First-principles data

a 2-atom Ru cluster on α-cristobalite SiO2(101) with 4.9 Cl per nm², unreacted with the surface | rev-vdW-DF2 (remark: the same calculation in r2SCAN+rVV10 missed its lab check; rests on an intact structure that is metastable against reacting with the surface; the flat form may be barely stable, or a saddle; its magnetic state differs between methods) | energy of the heaped or upright form relative to the flat-lying form 0.10 eV
chlorine-terminated m-HfO<sub>2</sub>(-111) with a Cl surface density of 9.2 nm⁻², reaction Hf(CH3COO)* + 3 Cl* → Hf vacancy + HfCl3(CH3COO)(g) at a top Hf atom (originally bonded to 4 O and 3 Cl), 1.31 nm² cell | HSE06-D3(BJ)//r2SCAN+rVV10 (remark: not checked against measurements; includes the strain of a crowded layer; may include a rearrangement of the surface) | energy required for desorption of the etch product 2.62 eV